First-principles data

Compound & Symmetry & System & Functional & Remark & Result \\
\hline
orthorhombic-I HfO2 & Pbca & +2% uniaxial strain along [100] & r²SCAN & doubtful & energy relative to the unstrained cell 4.625 meV/atom \\
CaScAl6 & P4/mmm, tetragonal & -3% equibiaxial strain in (001) & PET-OMat-S (machine-learned potential) & - & energy relative to the unstrained cell 17.52 meV/atom; mean in-plane stress, positive in tension -5.520 GPa \\
IrSi (iridium monosilicide) & P21/c, monoclinic & -1.2% equibiaxial strain in (001) & PET-OMat-S (machine-learned potential) & - & energy relative to the unstrained cell 3.939 meV/atom; mean in-plane stress, positive in tension -3.676 GPa \\
Rb2TeSeS4 & P1, triclinic & -1.2% [001] uniaxial strain & GGA-PBEsol & - & energy relative to the unstrained cell 0.193 meV/atom; uniaxial stress, positive in tension -0.173 GPa \\
Bi2Se2Te & R3m, rhombohedral & +2% equibiaxial strain in (0001) & CHGNet 0.3.0+D3(BJ) (machine-learned potential) & doubtful: it relaxed to a cell whose proportions differ from the given one's by over 8% & energy relative to the unstrained cell 1.147 meV/atom; mean in-plane stress, positive in tension 0.302 GPa \\
Pt7Ni & Fm-3m & -2% uniaxial strain along [111] & EAM (force field) & - & energy relative to the unstrained cell 4.775 meV/atom; uniaxial stress, positive in tension -5.264 GPa \\
CaTiIrAl & P4/nmm, tetragonal & -0.5% equibiaxial strain in (110) & SCAN+rVV10 & - & energy relative to the unstrained cell 0.696 meV/atom; mean in-plane stress, positive in tension -1.156 GPa \\
Zn4Hg3Se3Te4 & R3m, rhombohedral & -2% equibiaxial strain in (0001) & r²SCAN & - & energy relative to the unstrained cell 6.298 meV/atom; mean in-plane stress, positive in tension -1.757 GPa \\
YbCo2Ga2 & I4/mmm, tetragonal & -2% equibiaxial strain in (001) & GGA-PBEsol & - & energy relative to the unstrained cell 4.238 meV/atom; mean in-plane stress, positive in tension -1.929 GPa \\
Sc2W2BC2 & P1 & +1.6% biaxial strain in the (001) plane, other dimensions held & SevenNet-l3i5 (machine-learned potential) & - & energy relative to the unstrained cell 8.477 meV/atom; mean in-plane stress, positive in tension 5.990 GPa \\
L12 TiCo3 & Pm-3m, cubic & +1.5% [111] uniaxial strain & PET-OMat-S (machine-learned potential) & - & energy relative to the unstrained cell 2.485 meV/atom; uniaxial stress, positive in tension 4.626 GPa \\
W2SSe2Te & P3m1, trigonal & +0.8% equibiaxial strain in (0001) & rev-vdW-DF2 & - & energy relative to the unstrained cell 1.526 meV/atom; mean in-plane stress, positive in tension 1.688 GPa \\